We ran HSE06 hybrid DFT on tetragonal CaPd<sub>2</sub>SiAs (I4mm, no. 107) and found that its calculated E<sub>g</sub> is 0.00 eV.